formula, symmetry, method, onset of direct absorption at 1 per μm [eV], calculated onset above band gap [eV], onset of direct absorption at 10 per μm [eV], direct absorption at 589 nm [per μm], efficiency of an ideal solar cell 0.5 μm thick by direct absorption [%]
V2PbNa2O7, R32, r²SCAN shifted to the HSE06 gap, 4.36, 0.16, 4.45, 0.00, 0.0
BeCl2 (beryllium dichloride), I41/acd, r²SCAN shifted to the HSE06 gap, 8.29, 0.47, 8.58, 0.00, 0.0
InHfNbO6, P-31c, r²SCAN shifted to the HSE06 gap, 4.78, 0.53, 5.11, 0.00, 0.0
Rb2H7P3O9, P-1, r²SCAN shifted to the HSE06 gap, 8.21, 0.09, 8.52, 0.00, 0.0